First-principles data

Task: estimate the r2SCAN meta-GGA result for Co2 Ge3 La3 (space group No. 63).
Answer: Fermi-level DOS projected onto La 5d orbitals (per eV per La atom) 0.45, Fermi-level DOS projected onto La 4f orbitals (per eV per La atom) 0.059, Fermi-level DOS projected onto Co 3d orbitals (per eV per Co atom) 0.50, Fermi-level DOS projected onto Ge 4s orbitals (per eV per Ge atom) 0.012 and Fermi-level DOS projected onto Ge 4p orbitals (per eV per Ge atom) 0.19

Task: estimate the HSE06 hybrid DFT result for In1 O6 Sr2 V1 (space group No. 225).
Answer: calculated energy band gap 3.10 eV

Q: What does r2SCAN+rVV10 give for CsCe2CuSeS3 (space group Cmcm)?
A: The nearest-neighbour Cu–S distance is 2.33 Å, the nearest-neighbour Ce–S distance is 2.77 Å, the nearest-neighbour Ce–Se distance is 3.04 Å and the nearest-neighbour Cs–S distance is 3.46 Å.

Task: estimate the r2SCAN+rVV10 result for C16H6S6 (space group C2/c).
Answer: b-axis hole effective mass 1.2 m₀ and effective mass of holes at 2° to the a-axis 1.8 m₀

Task: estimate the r2SCAN meta-GGA result for ordered Mg0.5Zn0.5Zr3 (space group No. 200).
Answer: atomic volume 21.6 A^3/atom

Task: estimate the r2SCAN meta-GGA result for F6 Fr2 Rb1 Ru1 (space group No. 225).
Answer: effective density of states in the valence band at 300 K 3.2e+21 cm⁻³, splitting between the top valence band and the next same-spin band 0.00 eV and energy spacing ΔE between the α- and β-spin valence-band tops 0.38 eV

Q: What does r2SCAN meta-GGA give for RuZn2Si (space group P63/mmc)?
A: The imaginary dielectric function ε2 (interband only) at 3 eV is 12 and the imaginary dielectric function ε2 (interband only) at 5 eV is 11.

Q: What does HSE06 hybrid DFT give for NaInCr2O8·2H2O (space group C2/m)?
A: The calculated energy band gap is 4.09 eV.

Task: estimate the r2SCAN+rVV10 result for Ba2 Bi6 Pd1 (space group No. 164).
Answer: enthalpy of formation -0.54 eV/atom

Task: estimate the r2SCAN meta-GGA result for Sr2Si2O5(OH)2·H2O (space group No. 43).
Answer: number of 1s electrons per hydrogen atom in filled states 0.4, mean energy of the filled hydrogen 1s states measured from the valence band edge -6.14 eV, number of 3p electrons per silicon atom in filled states 0.9, mean energy of the filled silicon 3p states measured from the valence band edge -3.74 eV, number of 2p electrons per oxygen atom in filled states 5.2 and mean energy of the filled oxygen 2p states measured from the valence band edge -2.21 eV

Q: What does r2SCAN+rVV10 shifted to the HSE06 gap give for GeBr2 (space group Cmce)?
A: The energy at which direct absorption first reaches 1 per micrometre is 3.16 eV, the calculated excess of the optical onset over the energy gap is 0.31 eV, the energy at which direct absorption first reaches 10 per micrometre is 3.69 eV, the direct absorption coefficient at 589 nm is 0.00 per μm and the limiting efficiency of a 0.5-micrometre-thick solar cell based on the direct absorption spectrum is 3.2 %.

Q: What does r2SCAN meta-GGA give for Cu1 La1 Pd4 (space group No. 187)?
A: The Fermi-level DOS projected onto La 5d orbitals (per eV per La atom) is 0.23, the Fermi-level DOS projected onto La 4f orbitals (per eV per La atom) is 0.048, the Fermi-level DOS projected onto Pd 4d orbitals (per eV per Pd atom) is 0.42 and the Fermi-level DOS projected onto Cu 3d orbitals (per eV per Cu atom) is 0.083.

Task: estimate the r2SCAN meta-GGA result for Ga3 Pt3 Sc1 (space group No. 148).
Answer: nearest-neighbour Pt–Ga distance 2.53 Å and nearest-neighbour Sc–Pt distance 2.75 Å

Task: estimate the r2SCAN meta-GGA result for Ba2 N2 O11 Ti6 (space group No. 8).
Answer: conduction-band effective mass along b 0.83 m₀ and effective mass of electrons at an angle of 21° to the normal of the ab plane 43 m₀

Task: estimate the r2SCAN meta-GGA result for SrPdP6 (space group C2/m).
Answer: shortest P–P bond length 2.23 Å, nearest-neighbour Pd–P distance 2.39 Å and nearest-neighbour Sr–Pd distance 3.08 Å

Q: What does r2SCAN+U+rVV10 give for Cl12 Mn5 Sr1 (space group No. 12)?
A: The in-plane electron effective mass is 1.4 m₀, the electron effective mass for density of states calculations is 4.5 m₀, the effective DOS Nc (T = 300 K) is 2.4e+20 cm⁻³, the spacing of the two lowest conduction bands in the spin channel of the CBM is 0.01 eV, the energy of the opposite-spin conduction band minimum above the CBM is 0.21 eV and the mh* is 8.2 m₀.